Simulation summary

When a free-standing Hf₀.₅Zr₀.₅O₂ slab (parent phase: polar orthorhombic Pca21, orientation: (010), cation layers: 6) (polar axis c, alternating Hf and Zr cation planes, 2×1 surface supercell, unpassivated, 2 Gd_Hf + 1 V_O per 53 Å² cell, dopants in the middle layers) is calculated with r2SCAN+rVV10 (remark: not checked against measurements; the doped film is only metastable), the mean effective coordination number of Gd is 7.3, the mean bond length of Gd is 2.335 Å, the mean Bader charge of Gd is 2.12 e, the shortest distance from Gd to Gd is 4.80 Å, the shortest distance from Gd to O vacancy is 1.83 Å and the mean change in the bond vectors far from the dopants is 0.12 Å.